Relaxed structures from a DFT study of these cases:
- an O vacancy with added H near the interface of amorphous HfO2 on amorphous SiO2
- an O vacancy near the interface of amorphous HfO2 on amorphous SiO2

They can include metastable forms and reference structures, such as a clean host or a free molecule. Learned potentials proposed many of the starting structures, and made any amorphous part.

A periodic cell (HHf40O149Si35, charge +3), relaxed in r2SCAN:
225
Lattice="11 0 0 0 11 0 0 0 24.3671" pbc="T T T"
O 7.048 3.701 0.063
Hf 3.268 10.832 0.145
Si 7.99 2.366 0.153
Hf 8.004 7.319 0.21
O 0.644 8.808 0.431
O 1.274 3.227 0.554
O 7.009 1.233 0.841
Hf 4.255 7.682 0.861
O 9.319 2.772 1.027
O 1.579 0.338 1.101
Hf 10.607 4.601 1.133
O 6.186 8.029 1.224
O 8.97 8.7 1.427
Hf 10.786 10.434 1.389
O 8.733 5.78 1.46
Hf 7.247 10.077 1.5
O 3.932 0.919 1.79
O 3.323 9.278 1.851
O 8.966 0.138 2.025
Hf 2.156 2.073 2.121
O 0.671 5.833 2.273
O 3.47 6.716 2.444
O 4.16 3.388 2.527
Hf 5.634 1.966 2.668
O 0.157 1.33 2.859
O 7.378 2.99 2.929
O 5.8 10.804 2.886
O 0.22 9.106 2.95
Hf 9.247 1.878 3.122
O 9.839 4.093 3.206
Hf 7.928 4.942 3.213
Hf 1.66 7.617 3.227
O 7.541 9.179 3.349
O 1.483 3.406 3.449
Hf 9.343 8.306 3.446
Hf 3.718 10.432 3.478
O 6.025 5.515 3.614
Hf 4.061 5.11 3.662
O 2.525 0.96 3.912
Hf 0.413 4.965 4.341
O 8.37 6.67 4.307
O 8.2 0.622 4.407
O 10.95 7.092 4.409
O 2.785 8.742 4.465
O 5.397 1.68 4.611
O 2.231 5.957 4.573
Hf 6.665 10.168 4.869
Hf 1.166 1.965 5.065
O 10.056 2.329 5.178
O 4.674 10.196 5.211
O 3.946 3.886 5.311
O 9.352 9.092 5.343
O 7.69 4.414 5.42
O 6.191 8.211 5.464
O 4.538 6.301 5.555
O 0.338 0.156 5.739
Hf 6.61 6.259 5.673
O 1.336 3.875 5.847
O 10.226 5.279 6.038
Hf 9.253 0.311 6.107
Hf 4.171 8.375 6.128
Hf 9.912 7.295 6.238
Hf 4.536 2.217 6.343
O 2.511 1.636 6.626
Hf 9.11 3.612 6.576
Hf 2.826 5.149 6.578
O 7.346 10.643 6.718
O 8.119 6.779 7.057
O 0.541 8.029 7.147
O 8.463 1.816 7.194
Hf 0.872 10.072 7.293
O 2.828 9.705 7.376
O 4.963 0.574 7.546
O 3.246 7.014 7.459
O 6.015 2.893 7.597
O 9.858 10.319 7.826
O 3.515 3.687 7.937
O 5.151 8.764 7.894
O 0.099 3.031 8.045
O 1.339 5.496 8.038
O 5.915 5.774 8.085
Hf 6.846 0.982 8.249
Hf 1.925 2.247 8.505
O 8.888 4.243 8.508
O 0.97 0.47 8.746
Hf 1.767 7.407 8.788
Hf 4.085 10.334 8.938
Hf 7.884 6.045 8.956
Hf 5.212 4.015 9.23
Hf 10.906 4.626 9.237
O 9.89 6.514 9.245
Hf 4.998 7.373 9.313
O 3.412 1.272 9.521
O 0.528 8.942 9.607
O 6.18 10.458 9.612
O 8.529 1.127 9.704
O 3.28 8.474 9.69
O 7.032 7.627 9.79
Hf 10.187 10.838 9.792
O 3.883 5.779 9.908
O 6.064 2.205 10.068
O 6.964 4.636 10.206
O 1.488 3.524 10.319
O 1.159 6.257 10.486
Hf 8.073 2.926 10.601
O 9.175 9.285 10.706
O 9.95 3.69 10.941
Hf 10.521 7.67 10.891
O 4.077 3.63 11.011
Hf 7.156 9.363 10.965
O 10.946 0.888 11.263
O 5.236 8.317 11.301
O 3.968 10.576 11.276
Hf 4.308 1.663 11.374
Hf 2.684 5.071 11.383
O 9.025 6.636 11.821
Hf 0.401 2.63 11.921
Si 4.26 9.28 12.176
O 7.398 10.835 12.26
O 2.542 1.858 12.47
O 7.937 2.414 12.472
O 0.459 7.729 12.63
O 5.496 1.565 12.94
O 3.58 5.967 12.928
O 1.112 4.349 13.026
O 7.331 8.162 13.01
O 3.006 8.639 12.989
Si 7.054 1.184 13.06
Si 8.469 6.991 13.261
O 5.246 9.696 13.443
Si 1.938 1.29 13.874
O 0.512 2.015 13.911
O 1.738 10.707 13.86
O 7.806 5.714 14.007
Si 6.238 8.648 14.132
Si 0.126 7.447 14.169
Si 4.328 6.11 14.311
O 9.517 7.684 14.299
Si 2.266 9.275 14.277
Si 0.382 4.423 14.512
O 5.446 7.29 14.539
O 7.421 0.955 14.647
O 9.763 4.007 14.558
O 4.963 4.651 14.674
O 0.456 6.012 14.803
O 1.08 8.473 14.998
O 3.017 1.51 15.106
Si 8.467 4.79 15.158
O 7.038 9.383 15.355
O 3.42 9.437 15.479
O 3.322 6.464 15.61
Si 7.708 10.835 15.725
O 1.09 3.782 15.868
O 7.204 3.993 15.878
Si 5.598 4.105 16.046
O 9.258 10.847 16.216
O 9.069 5.707 16.351
Si 3.65 1.813 16.511
O 5.023 2.63 16.486
O 0.382 1.332 16.828
Si 3.705 9.441 17.007
O 6.971 0.265 17.149
Si 1.018 2.805 17.144
Si 3.899 6.375 17.09
O 4.967 5.173 17.198
O 4.12 0.14 17.279
Si 10.024 0.673 17.384
O 4.818 8.013 17.361
O 2.588 2.44 17.541
Si 8.633 5.879 17.873
O 7.128 6.523 17.863
O 9.147 1.877 18.076
O 2.561 9.168 18.057
H 4.477 0.328 18.187
O 2.893 6.574 18.319
O 0.179 3.438 18.398
Si 6.177 7.634 18.455
O 6.956 9.024 18.487
O 8.66 4.439 18.6
O 9.606 6.909 18.607
Si 6.967 10.598 18.57
O 10.294 10.617 18.608
Si 9.64 3.197 18.925
Si 2.378 7.922 19.129
O 5.75 0.269 19.442
O 0.86 7.803 19.506
O 5.573 7.211 19.854
Si 10.36 7.391 19.935
O 8.047 10.899 19.879
Si 9.722 10.345 20.087
O 3.334 8.345 20.354
O 9.63 8.784 20.402
O 9.494 2.953 20.528
Si 6.691 0.685 20.739
O 7.021 2.213 20.783
O 10.347 6.248 21.062
Si 4.544 7.541 21.101
O 10.362 0.209 21.24
Si 8.261 2.969 21.589
O 3.897 6.183 21.621
O 7.692 4.417 21.968
O 6.302 10.92 22.032
O 5.363 8.48 22.139
O 0.965 7.508 22.543
O 0.804 1.936 22.588
Si 0.177 0.428 22.666
O 2.515 4.11 22.724
O 5.126 4.21 22.749
Si 10.614 6.565 22.663
O 1.414 10.294 22.708
O 8.474 2.103 22.945
Si 3.788 5.127 22.878
Si 6.093 9.643 23.029
Si 6.614 4.662 23.191
O 9.356 7.393 23.174
Si 1.929 2.769 23.443
Si 1.447 8.764 23.433
O 10.776 5.287 23.646
O 6.669 6.194 23.596
O 3.11 1.695 23.741
O 3.055 8.757 23.744
O 7.48 9.291 23.741
O 10.253 0.13 23.915
O 3.791 6.026 24.203
O 5.204 10.174 24.266

A periodic cell (HHf40O149Si35, charge +3), relaxed in r2SCAN:
225
Lattice="11 0 0 0 11 0 0 0 24.3671" pbc="T T T"
O 7.035 3.687 0.065
Si 7.987 2.361 0.176
Hf 8.017 7.312 0.207
Hf 3.283 10.822 0.151
O 1.264 3.216 0.544
O 0.691 8.792 0.469
O 7.012 1.232 0.878
Hf 4.266 7.665 0.871
O 1.593 0.336 1.124
O 9.314 2.773 1.051
Hf 10.607 4.596 1.145
O 6.194 8.009 1.226
O 8.983 8.682 1.443
Hf 10.804 10.43 1.393
O 8.73 5.766 1.457
Hf 7.259 10.073 1.514
O 3.94 0.924 1.793
O 3.348 9.283 1.851
O 8.984 0.13 2.029
Hf 2.168 2.088 2.117
O 0.658 5.846 2.281
O 4.151 3.389 2.53
O 3.455 6.72 2.454
Hf 5.633 1.967 2.676
O 0.161 1.351 2.876
O 7.372 2.999 2.938
O 5.796 10.806 2.9
O 0.22 9.122 2.971
Hf 9.244 1.882 3.123
O 9.829 4.103 3.221
Hf 7.917 4.949 3.21
Hf 1.649 7.625 3.229
O 1.484 3.432 3.441
O 7.537 9.181 3.357
Hf 9.342 8.317 3.458
Hf 3.711 10.441 3.479
O 6.007 5.521 3.614
Hf 4.042 5.112 3.663
O 2.53 0.981 3.914
Hf 0.398 4.981 4.347
O 8.355 6.679 4.304
O 8.186 0.627 4.402
O 10.937 7.105 4.422
O 2.775 8.754 4.466
O 5.393 1.695 4.623
O 2.216 5.973 4.582
Hf 6.651 10.176 4.872
Hf 1.151 1.979 5.049
O 10.037 2.336 5.18
O 4.66 10.211 5.217
O 3.926 3.904 5.318
O 7.668 4.428 5.42
O 9.336 9.104 5.358
O 6.171 8.225 5.464
O 4.519 6.317 5.563
O 0.32 0.171 5.727
Hf 6.59 6.273 5.657
O 1.318 3.888 5.847
O 10.207 5.295 6.046
Hf 9.234 0.332 6.104
Hf 4.153 8.392 6.132
Hf 4.515 2.235 6.342
Hf 9.89 7.308 6.251
O 2.49 1.655 6.624
Hf 9.089 3.628 6.572
Hf 2.806 5.174 6.581
O 7.326 10.662 6.721
O 8.087 6.793 7.055
O 8.438 1.833 7.192
O 0.517 8.051 7.16
Hf 0.855 10.094 7.28
O 2.808 9.727 7.37
O 4.937 0.593 7.545
O 3.23 7.034 7.478
O 5.985 2.913 7.609
O 9.84 10.342 7.821
O 3.485 3.715 7.944
O 5.127 8.791 7.899
O 0.065 3.051 8.043
O 1.31 5.529 8.038
O 5.874 5.79 8.102
Hf 6.821 1.002 8.243
Hf 1.896 2.274 8.497
O 8.855 4.268 8.493
O 0.954 0.486 8.737
Hf 1.74 7.433 8.804
Hf 4.054 10.366 8.935
Hf 7.84 6.052 8.951
Hf 5.172 4.038 9.242
Hf 10.875 4.655 9.222
O 9.846 6.535 9.246
Hf 4.96 7.396 9.314
O 3.385 1.308 9.524
O 0.487 8.966 9.619
O 6.15 10.481 9.611
O 8.488 1.135 9.705
O 3.247 8.513 9.694
O 6.993 7.634 9.807
Hf 10.164 10.849 9.78
O 3.845 5.816 9.929
O 6.021 2.226 10.081
O 6.934 4.647 10.211
O 1.462 3.576 10.298
O 1.127 6.299 10.508
Hf 8.028 2.931 10.608
O 9.13 9.31 10.702
O 9.9 3.732 10.922
Hf 10.463 7.694 10.886
O 4.046 3.672 11.043
Hf 7.112 9.383 10.955
O 10.91 0.933 11.233
O 5.192 8.349 11.311
O 3.948 10.615 11.28
Hf 4.268 1.697 11.385
Hf 2.661 5.114 11.428
Hf 0.355 2.68 11.873
O 8.991 6.646 11.861
Si 4.212 9.312 12.176
O 7.329 10.811 12.307
O 2.475 1.886 12.428
O 7.899 2.396 12.47
O 0.38 7.849 12.628
O 5.455 1.575 12.956
O 1.149 4.399 12.975
O 3.612 6.028 12.985
O 7.234 8.134 13.017
O 2.914 8.707 12.95
Si 7.01 1.182 13.085
Si 8.403 6.999 13.288
O 5.162 9.693 13.485
Si 1.854 1.377 13.846
O 1.603 10.793 13.838
O 0.432 2.117 13.863
O 7.733 5.758 14.083
Si 0.046 7.5 14.153
Si 6.212 8.701 14.155
Si 2.126 9.346 14.199
O 9.726 4.072 14.335
O 9.441 7.711 14.324
Si 0.341 4.462 14.428
Si 4.344 6.092 14.383
O 7.399 0.974 14.669
O 5.094 4.68 14.656
O 0.433 6.057 14.713
O 5.406 7.375 14.744
O 0.982 8.54 14.987
O 2.878 1.678 15.068
Si 8.475 4.752 15.114
O 7.06 9.412 15.348
O 3.244 9.541 15.446
O 3.366 6.288 15.721
O 0.899 3.851 15.845
O 7.275 3.882 15.832
Si 7.707 10.872 15.762
Si 5.668 3.976 15.992
O 9.272 10.918 16.228
O 5.063 2.507 16.291
O 9.179 5.543 16.343
H 5.438 7.574 16.351
Si 3.587 1.919 16.477
O 0.465 1.358 16.884
Si 3.128 10.037 16.911
Si 1.015 2.906 17.132
O 6.952 0.22 17.184
O 5.021 4.883 17.246
Si 3.983 6.112 17.188
O 3.713 0.444 17.254
O 5.115 7.46 17.317
Si 10.085 0.68 17.411
O 2.618 2.792 17.43
Si 8.861 5.764 17.887
O 7.395 6.437 17.978
O 2.608 9.096 18.021
O 9.227 1.848 18.161
O 3.007 6.485 18.399
O 0.235 3.457 18.453
O 9.945 6.754 18.52
O 6.856 8.941 18.472
Si 6.34 7.436 18.551
Si 6.878 10.517 18.59
O 10.386 10.578 18.585
O 8.754 4.378 18.684
Si 9.732 3.151 19.02
Si 2.523 7.873 19.137
O 5.766 0.215 19.528
O 1.031 7.789 19.616
O 8.081 10.79 19.841
O 5.706 7.032 19.94
Si 10.512 7.325 19.91
Si 9.75 10.27 20.039
O 3.543 8.36 20.273
O 9.682 8.689 20.28
O 9.607 2.922 20.623
Si 6.771 0.637 20.739
O 7.145 2.158 20.762
O 10.412 6.214 21.065
Si 4.652 7.511 21.122
O 10.38 0.104 21.231
Si 8.322 2.931 21.623
O 3.885 6.225 21.668
O 7.726 4.377 21.977
O 5.453 8.481 22.14
O 6.429 10.935 22.085
O 0.817 1.898 22.575
O 0.982 7.489 22.576
Si 0.195 0.384 22.651
O 2.525 4.1 22.729
O 5.141 4.216 22.716
Si 10.627 6.551 22.669
O 1.45 10.268 22.73
Si 3.798 5.119 22.89
O 8.501 2.08 22.991
Si 6.144 9.656 23.045
Si 6.631 4.646 23.178
O 9.365 7.386 23.159
Si 1.928 2.752 23.435
Si 1.478 8.739 23.458
O 6.698 6.18 23.577
O 10.773 5.278 23.66
O 3.112 1.689 23.756
O 3.089 8.729 23.751
O 7.512 9.29 23.79
O 10.278 0.092 23.908
O 3.82 5.987 24.237
O 5.223 10.183 24.26

A periodic cell (HHf40O149Si35, charge +3), relaxed in r2SCAN:
225
Lattice="11 0 0 0 11 0 0 0 24.3671" pbc="T T T"
O 7.04 3.719 0.051
Hf 3.283 10.848 0.147
Si 7.997 2.392 0.154
Hf 8.013 7.333 0.218
O 0.647 8.817 0.425
O 1.28 3.237 0.551
O 7.021 1.252 0.838
Hf 4.266 7.695 0.87
O 9.319 2.799 1.039
O 1.588 0.344 1.095
Hf 10.612 4.614 1.134
O 6.194 8.039 1.236
O 8.981 8.71 1.433
Hf 10.793 10.443 1.391
O 8.741 5.789 1.463
Hf 7.258 10.09 1.507
O 3.939 0.932 1.791
O 3.337 9.292 1.848
O 8.974 0.149 2.027
Hf 2.157 2.08 2.121
O 0.678 5.841 2.276
O 4.168 3.398 2.532
O 3.478 6.728 2.45
Hf 5.64 1.977 2.673
O 0.162 1.335 2.851
O 7.384 3 2.934
O 5.808 10.813 2.886
O 0.229 9.11 2.951
Hf 9.253 1.888 3.127
O 9.846 4.104 3.212
Hf 7.935 4.951 3.221
Hf 1.665 7.62 3.235
O 7.553 9.189 3.354
O 1.487 3.411 3.451
Hf 9.353 8.312 3.454
Hf 3.725 10.441 3.48
O 6.032 5.523 3.62
Hf 4.068 5.118 3.669
O 2.529 0.966 3.911
Hf 0.42 4.97 4.348
O 8.379 6.676 4.315
O 8.208 0.628 4.412
O 10.957 7.096 4.417
O 2.79 8.751 4.465
O 5.402 1.683 4.614
O 2.238 5.962 4.578
Hf 6.671 10.173 4.874
Hf 1.174 1.97 5.07
O 10.063 2.334 5.179
O 4.68 10.2 5.212
O 3.954 3.889 5.314
O 7.695 4.418 5.423
O 9.362 9.095 5.35
O 6.196 8.214 5.464
O 4.543 6.305 5.563
O 0.344 0.16 5.739
Hf 6.614 6.263 5.681
O 1.344 3.878 5.849
O 10.23 5.28 6.043
Hf 9.259 0.311 6.111
Hf 4.174 8.379 6.131
Hf 9.914 7.294 6.249
Hf 4.543 2.219 6.349
O 2.518 1.635 6.628
Hf 9.114 3.613 6.581
Hf 2.834 5.147 6.587
O 7.355 10.641 6.721
O 8.121 6.776 7.066
O 8.47 1.815 7.198
O 0.546 8.029 7.155
Hf 0.882 10.072 7.288
O 2.837 9.709 7.367
O 4.971 0.573 7.546
O 3.252 7.013 7.471
O 6.023 2.89 7.602
O 9.87 10.316 7.827
O 3.522 3.681 7.94
O 5.154 8.764 7.893
O 0.107 3.022 8.047
O 1.343 5.488 8.039
O 5.917 5.762 8.089
Hf 6.852 0.979 8.256
Hf 1.932 2.239 8.513
O 8.895 4.235 8.513
O 0.983 0.457 8.752
Hf 1.761 7.397 8.798
Hf 4.091 10.332 8.938
Hf 7.883 6.034 8.968
Hf 5.218 4.003 9.239
Hf 10.912 4.611 9.245
O 9.896 6.504 9.234
Hf 4.989 7.362 9.304
O 3.423 1.27 9.523
O 0.52 8.927 9.626
O 6.185 10.451 9.612
O 8.535 1.114 9.709
O 3.273 8.474 9.685
O 7.021 7.62 9.781
Hf 10.194 10.818 9.798
O 3.878 5.771 9.914
O 6.071 2.194 10.071
O 6.97 4.623 10.212
O 1.497 3.508 10.326
O 1.154 6.236 10.483
Hf 8.084 2.91 10.611
O 9.166 9.273 10.711
O 9.962 3.67 10.947
Hf 10.497 7.648 10.886
O 4.083 3.621 11.017
Hf 7.144 9.347 10.967
O 10.947 0.868 11.27
O 5.224 8.301 11.291
O 3.975 10.568 11.268
Hf 4.307 1.653 11.385
Hf 2.684 5.059 11.388
O 8.967 6.625 11.783
Hf 0.418 2.605 11.939
Si 4.23 9.255 12.157
O 7.375 10.8 12.281
O 2.546 1.846 12.477
O 7.947 2.38 12.475
O 0.429 7.639 12.625
O 5.498 1.551 12.945
O 3.593 5.944 12.935
O 2.937 8.624 12.915
O 1.097 4.339 13.044
O 7.29 8.128 13.023
Si 7.053 1.161 13.07
Si 8.421 6.943 13.238
O 5.189 9.645 13.454
Si 1.975 1.298 13.913
O 0.529 2 13.923
O 1.78 10.709 13.908
O 7.785 5.644 13.969
Si 6.202 8.617 14.147
Si 0.08 7.394 14.164
Si 2.224 9.229 14.234
Si 4.33 6.057 14.326
O 9.473 7.626 14.277
Si 0.38 4.39 14.539
O 9.757 3.978 14.602
O 5.439 7.247 14.579
O 7.422 0.939 14.655
O 4.952 4.6 14.698
O 0.437 5.985 14.84
O 0.999 8.478 14.958
O 3.04 1.558 15.122
Si 8.441 4.762 15.159
O 3.368 9.207 15.441
O 6.978 9.38 15.375
O 3.297 6.402 15.611
Si 7.659 10.83 15.755
O 1.107 3.753 15.883
O 7.19 3.967 15.897
Si 5.577 4.04 16.074
O 9.012 5.737 16.327
O 9.208 10.82 16.266
O 5.019 2.586 16.538
Si 3.697 1.65 16.576
O 0.362 1.297 16.815
Si 3.789 9.506 16.905
O 4.089 0.067 17.129
Si 1.058 2.752 17.145
Si 3.89 6.342 17.077
O 6.921 0.302 17.157
O 4.97 5.164 17.215
Si 9.996 0.678 17.392
O 4.746 8.048 17.402
O 2.59 2.329 17.562
Si 8.616 5.9 17.858
O 7.121 6.58 17.877
H 1.673 9.686 17.902
O 2.482 9.145 17.981
O 9.145 1.884 18.099
O 2.865 6.55 18.306
O 0.205 3.408 18.389
Si 6.151 7.673 18.473
O 6.858 9.091 18.518
O 8.687 4.461 18.584
O 9.609 6.926 18.585
O 10.346 10.625 18.618
Si 6.854 10.674 18.593
Si 9.665 3.215 18.921
Si 2.364 7.83 19.169
O 5.732 0.354 19.532
O 0.836 7.852 19.483
O 5.56 7.192 19.861
Si 10.323 7.413 19.93
O 8.046 10.934 19.855
Si 9.689 10.374 20.08
O 3.35 8.367 20.297
O 9.603 8.805 20.387
O 9.537 3.006 20.532
Si 6.721 0.741 20.769
O 7.072 2.265 20.808
O 10.355 6.273 21.053
Si 4.557 7.574 21.107
O 10.341 0.221 21.243
Si 8.31 3.018 21.601
O 3.859 6.248 21.641
O 7.735 4.466 21.982
O 5.375 8.551 22.101
O 6.393 10.98 22.086
O 0.973 7.525 22.532
O 0.811 1.945 22.584
Si 0.174 0.44 22.661
O 2.527 4.125 22.725
O 5.142 4.261 22.704
Si 10.621 6.582 22.664
O 1.407 10.3 22.69
Si 3.792 5.152 22.879
O 8.524 2.153 22.958
Si 6.121 9.682 23.03
Si 6.627 4.694 23.181
O 9.361 7.406 23.172
Si 1.936 2.78 23.439
Si 1.452 8.78 23.429
O 10.787 5.304 23.643
O 6.668 6.225 23.595
O 3.119 1.707 23.736
O 3.063 8.772 23.737
O 7.491 9.293 23.754
O 10.26 0.143 23.919
O 3.804 6.034 24.213
O 5.217 10.187 24.266

A periodic cell (HHf40O149Si35, charge +3), relaxed in r2SCAN:
225
Lattice="11 0 0 0 11 0 0 0 24.3671" pbc="T T T"
O 7.029 3.688 0.048
Si 7.974 2.359 0.168
Hf 8.017 7.308 0.21
Hf 3.282 10.815 0.164
O 1.267 3.2 0.549
O 0.671 8.797 0.471
O 6.998 1.228 0.851
Hf 4.252 7.652 0.872
O 9.305 2.766 1.032
O 1.579 0.334 1.099
Hf 10.598 4.585 1.147
O 6.181 8.022 1.21
O 8.969 8.684 1.436
Hf 10.789 10.434 1.405
O 8.725 5.764 1.461
Hf 7.243 10.071 1.509
O 3.926 0.921 1.799
O 3.354 9.283 1.851
O 8.959 0.13 2.025
Hf 2.146 2.068 2.13
O 0.656 5.829 2.279
O 4.139 3.385 2.536
O 3.447 6.716 2.457
Hf 5.619 1.966 2.684
O 0.141 1.317 2.85
O 7.366 2.988 2.929
O 5.792 10.806 2.897
O 0.207 9.115 2.97
Hf 9.233 1.873 3.128
O 9.822 4.087 3.214
Hf 7.912 4.941 3.224
Hf 1.639 7.615 3.237
O 7.525 9.171 3.35
O 1.458 3.402 3.45
Hf 9.33 8.307 3.456
Hf 3.708 10.432 3.488
O 6.006 5.512 3.616
Hf 4.042 5.108 3.669
O 2.508 0.958 3.919
Hf 0.394 4.965 4.349
O 8.353 6.671 4.308
O 8.185 0.618 4.406
O 10.93 7.093 4.415
O 2.773 8.745 4.463
O 5.377 1.689 4.622
O 2.209 5.96 4.58
Hf 6.652 10.162 4.876
Hf 1.151 1.963 5.074
O 10.04 2.324 5.177
O 4.662 10.201 5.221
O 3.921 3.892 5.316
O 7.675 4.418 5.42
O 9.328 9.095 5.351
O 6.172 8.21 5.467
O 4.518 6.305 5.56
O 0.32 0.156 5.748
Hf 6.588 6.259 5.68
O 1.317 3.879 5.849
O 10.207 5.285 6.044
Hf 9.235 0.313 6.11
Hf 4.154 8.381 6.138
Hf 9.893 7.299 6.249
Hf 4.513 2.229 6.354
O 2.49 1.647 6.633
Hf 9.096 3.613 6.583
Hf 2.804 5.161 6.584
O 7.324 10.651 6.722
O 8.095 6.792 7.057
O 8.441 1.82 7.192
O 0.522 8.035 7.151
Hf 0.851 10.075 7.308
O 2.808 9.72 7.378
O 4.94 0.585 7.548
O 3.219 7.026 7.459
O 5.991 2.907 7.604
O 9.83 10.325 7.828
O 3.491 3.7 7.939
O 5.13 8.774 7.899
O 0.061 3.047 8.031
O 1.316 5.51 8.042
O 5.889 5.791 8.086
Hf 6.822 0.994 8.25
Hf 1.892 2.265 8.512
O 8.854 4.261 8.498
O 0.937 0.49 8.746
Hf 1.75 7.418 8.801
Hf 4.064 10.352 8.945
Hf 7.854 6.057 8.955
Hf 5.178 4.036 9.237
Hf 10.874 4.644 9.227
O 9.86 6.53 9.241
Hf 4.976 7.391 9.329
O 3.381 1.287 9.523
O 0.505 8.96 9.595
O 6.156 10.473 9.612
O 8.494 1.145 9.707
O 3.259 8.495 9.694
O 7.011 7.637 9.806
Hf 10.154 10.86 9.788
O 3.855 5.803 9.91
O 6.028 2.222 10.076
O 6.934 4.653 10.21
O 1.451 3.547 10.297
O 1.131 6.285 10.5
Hf 8.026 2.939 10.616
O 9.149 9.306 10.702
O 9.902 3.72 10.925
Hf 10.491 7.695 10.886
O 4.046 3.655 11.013
Hf 7.133 9.383 10.972
O 10.912 0.914 11.25
O 5.213 8.345 11.311
O 3.954 10.602 11.284
Hf 4.271 1.688 11.382
Hf 2.658 5.094 11.411
Hf 0.351 2.665 11.894
O 9.027 6.647 11.85
Si 4.247 9.311 12.19
O 7.362 10.856 12.27
O 2.491 1.894 12.44
O 7.894 2.43 12.485
O 0.419 7.842 12.623
O 5.455 1.58 12.954
O 1.121 4.38 12.98
O 3.558 5.981 12.951
O 7.308 8.189 12.992
O 2.97 8.679 12.975
Si 7.013 1.199 13.078
Si 8.44 7.021 13.275
O 5.219 9.719 13.469
Si 1.872 1.347 13.846
O 1.644 10.763 13.799
O 0.444 2.068 13.874
O 7.768 5.777 14.056
Si 6.221 8.661 14.136
Si 0.083 7.501 14.152
Si 2.174 9.331 14.208
Si 4.335 6.101 14.332
O 9.481 7.726 14.315
O 9.734 4.064 14.382
Si 0.346 4.47 14.444
O 5.427 7.314 14.514
O 5.037 4.655 14.617
O 7.391 0.965 14.667
O 0.449 6.057 14.727
O 1.023 8.533 14.992
O 2.9 1.609 15.088
Si 8.47 4.778 15.119
O 7.08 9.381 15.331
O 3.288 9.575 15.448
O 3.39 6.391 15.661
Si 7.713 10.833 15.719
O 0.944 3.833 15.837
O 7.248 3.928 15.819
Si 5.637 4.046 15.983
O 9.264 10.909 16.226
O 5.069 2.554 16.338
O 9.165 5.578 16.348
Si 3.617 1.905 16.475
O 0.452 1.352 16.877
Si 3.224 10.009 16.929
Si 1.028 2.891 17.126
Si 4.033 6.293 17.134
O 6.958 0.163 17.181
O 5.005 4.983 17.196
O 3.847 0.422 17.289
Si 10.074 0.685 17.397
O 2.618 2.709 17.457
O 5.027 7.57 17.499
Si 8.822 5.795 17.888
O 7.358 6.441 17.993
O 2.565 9.165 18.045
O 9.214 1.846 18.163
O 2.886 6.491 18.279
O 0.239 3.445 18.442
O 9.92 6.773 18.53
Si 6.242 7.39 18.566
Si 6.989 10.427 18.555
O 10.349 10.573 18.579
O 8.754 4.389 18.67
O 6.881 8.89 18.651
Si 9.731 3.167 18.998
H 5.099 0.782 19.073
Si 2.511 7.855 19.085
O 5.809 0.259 19.487
O 1.029 7.816 19.633
Si 10.52 7.319 19.912
O 8.061 10.81 19.853
O 5.775 6.962 20.037
Si 9.8 10.254 20.053
O 3.575 8.311 20.209
O 9.69 8.691 20.311
O 9.603 2.937 20.608
O 7.137 2.197 20.746
Si 6.886 0.664 20.796
O 10.418 6.206 21.065
Si 4.647 7.465 21.109
O 10.361 0.133 21.234
Si 8.338 2.981 21.621
O 3.83 6.216 21.675
O 7.724 4.409 21.975
O 6.376 10.882 22.018
O 5.391 8.463 22.16
O 0.807 1.891 22.582
O 0.98 7.469 22.595
Si 0.186 0.381 22.668
O 2.517 4.081 22.731
O 5.135 4.222 22.698
Si 10.626 6.533 22.672
O 1.419 10.249 22.711
Si 3.78 5.112 22.889
O 8.471 2.078 22.961
Si 6.117 9.617 23.043
Si 6.616 4.66 23.177
O 9.361 7.366 23.161
Si 1.927 2.736 23.442
Si 1.462 8.733 23.465
O 6.676 6.189 23.588
O 3.115 1.666 23.728
O 10.761 5.253 23.654
O 3.073 8.732 23.764
O 7.504 9.284 23.758
O 10.252 0.091 23.91
O 3.81 5.969 24.243
O 5.226 10.205 24.245
